DFT results

## isolated slab with 6 metal-atom layers built from bulk P21/c ZrO2 in the (001) orientation, 2×1 surface cell, no adsorbates
PBEsol on r2SCAN+rVV10 geometries results
remark: not checked against measurements
γ_surf (mean of both faces): 1.49 J/m^2
E − E(bulk monoclinic P21/c): 416.9 meV per cation
abs. face-to-face vacuum-level offset: 0.00 eV